DFT results

crystal  space group  case  functional  remark  ΔE_sub [eV]
LaMn7O12  Im-3  Co substituting for Mn (4-fold site), 1 in 14  DFT (PBEsol)  -  1.52
L21 TaCo2Al  -  Li_Al, 1 in 8  DFT (r2SCAN)  -  2.24
Sr2CuGa  R3m, no. 160  Ca_Sr (site 1 of 2), 1 in 14  DFT (r2SCAN)  -  -0.03
HfZrAsP  P6_3mc, no. 186  Ti_Zr, 1 in 8  OFR2  doubtful: it includes the strain energy of another functional's geometry  0.69
ZrNbSi2As2  P4mm, no. 99  Ti_Zr, 1 in 4  DFT (PBEsol)  -  0.47
NbMo3Se8  P-6m2, no. 187  S_Se (site 2 of 4), 1 in 24  rev-vdW-DF2  -  -0.47
Au5Sn  R32, no. 155  Na_Sn, 1 in 4  PET-OMat-S (machine-learned potential)  -  -0.46
PdIn  Pm-3m, no. 221  Mg_In, 1 in 16  vdW-DF2  -  -0.96
Hf5Zr2C3N4  Cm, no. 8  O_N (site 3 of 4), 1 in 12  r2SCAN+D3(BJ)  -  -1.49
A15 V3Pd  -  Si_V, 1 in 24  hybrid DFT (HSE06)  -  -1.15
PtSeTe  C2/m, no. 12  Ga_Pt (next to 6 Se), 1 in 12  r2SCAN+D3(BJ)  -  -0.51
ZrPdIn5  P4/mmm, no. 123  Pt_Pd, 1 in 4  DFT (PBEsol)  -  -0.01
In2Al3BAs6  Cm, no. 8  Si_In (site 2 of 2), 1 in 6  hybrid DFT (HSE06)  doubtful: it includes the strain energy of another functional's geometry  1.06
Rh3Bi2S2  I2_13, no. 199  Br_S, 1 in 8  DFT (PBEsol)  -  0.82
V4ZnGeC2  P-6m2, no. 187  N_C, 1 in 8  hybrid DFT (HSE06)  -  -0.95
YRhSb  F-43m, no. 216  Lu_Y, 1 in 8  DFT (PBEsol)  -  0.09
Rb2SeCl6  Fm-3m, no. 225  W_Se, 1 in 4  r2SCAN+D3(BJ)  doubtful: it includes the strain energy of another functional's geometry  -2.75
Tl2ZrBr6  C2/m, no. 12  Pb_Tl, 1 in 8  hybrid DFT (HSE06)  doubtful: it includes the strain energy of another functional's geometry  1.50
SrSi6  Cmcm  Al substituting for Si (site 2 of 3), 1 in 36  r2SCAN-L  doubtful: it includes the strain energy of another functional's geometry  -0.43
Pt5Pd2Zn  Pbam, no. 55  Ag_Pd, 1 in 8  DFT-LDA  doubtful: it includes the strain energy of another functional's geometry  0.37
PtAuGa2  P-3m1  Ag substituting for Au, 1 in 9  hybrid DFT (HSE06)  -  0.57
Ta3B4  Immm  Pd substituting for Ta (7-fold site), 1 in 15  MACE-MPA-0 (machine-learned potential)  -  2.46
LaYAg2  Fm-3m, no. 225  Pt_Ag, 1 in 16  r2SCAN+D3(BJ)-ATM  -  -2.03
Ni2GaSi  P4/mmm, no. 123  Co_Ni, 1 in 16  hybrid DFT (HSE06)  -  0.63